formula, symmetry, system, functional, remark, result
Ca₂Bi₂SbPO₈, "Cm, no. 8", -, r2SCAN, doubtful, hole effective mass (harmonic mean over directions) 2.900 m_e
VAl₅, -, "(101̄0)-cut slab, about 13 Å thick ({11-20} on the underlying hexagonal axes)", r2SCAN, doubtful, N(E) within ~0.2 eV of E_F 0.393 states/eV per atom; spin polarization P close to the Fermi level -1.56 %; largest local magnetic moment (spin contribution) 2.500 μ_B
Y₄HfN₅(110) surface, "I4/m, no. 87", 5.3 Å film, r2SCAN, -, N(E) within ~0.2 eV of E_F 0.287 states/eV per atom
Pd₂CuSn, "P4/mmm, no. 123", "neutral copper vacancy defect, 32-atom cell, from the pure elements", HSE06, doubtful: it includes the strain energy of another functional's geometry, defect formation enthalpy ΔH_f 0.6 eV
Ru₅CuAl₆, "Immm, no. 71", "neutral nitrogen at an interstitial site, 24-atom cell", PBEsol, -, N(E) within ~0.4 eV of E_F 0.403 states/eV per atom
LaNi₂Al₅(010) surface, "Immm, no. 71", 17.5 Å film, MACE-MPA-0 (machine-learned potential), -, surface formation energy 1.5 J m⁻²
lanthanum monoantimonide, "P4/mmm, no. 123", -, r2SCAN, doubtful, N(E) within ~0.2 eV of E_F 0.399 states/eV per atom; Fermi-surface average of v_F 3.877 10⁵ m/s
RuIr₄(100) surface, "I4/m, no. 87", 12.1 Å film, r2SCAN, -, N(E) within ~0.2 eV of E_F 1.087 states/eV per atom
K₂NaInBr₄, "P2/m, no. 10", -, r2SCAN+D3(BJ), -, calculated widest DOS gap near the Fermi level E_F 3.203 eV; calculated ε(lowest unoccupied) − ε(highest occupied) 3.203 eV
PtNi₄, "I4/m, no. 87", -, vdW-DF-C09, -, N(E) within ~0.4 eV of E_F 1.531 states/eV per atom; spin polarization P close to the Fermi level -54.23 %; largest local magnetic moment (spin contribution) 0.639 μ_B
Mg3HgS4, Pmn21, "Bi substituting for Mg (site 2 of 2), 1 in 12", HISS, -, calculated ε(lowest unoccupied) − ε(highest occupied) 1.355 eV; total magnetic moment per cell 1 μ_B; largest local magnetic moment (spin contribution) 0.344 μ_B
AcOH(101̄0) surface, "R3̄m, no. 166", 4.8 Å film, PBEsol, -, calculated E_gap 1.6 eV
CaMn₂I₆, "P3̄1m, no. 162", "sulfur dopant on an iodine site, 1 in 18", r2SCAN+rVV10, -, cell parameter a 7.261 Å; cell parameter along the c axis 6.936 Å; average nearest-neighbor distance at the 3-coordinate dopant site 2.499 Å; change in average atomic volume -2.074 %
BaPdGa, "P6₃/mmc, no. 194", -, optB88-vdW, -, N(E) within ~0.4 eV of E_F 0.801 states/eV per atom
Ga₂SiS(110) surface, "I4̄2d, no. 122", 7.8 Å film, BEEF-vdW, -, electron affinity χ 4.1 eV
Mg₂ZnO₃(010) surface, "Ama2, no. 40", 11.9 Å film, HSE06, -, mean NN distance 1.911 Å; slab thickness between the outermost nuclei 9.839 Å; minimum atomic pair distance r_min 1.783 Å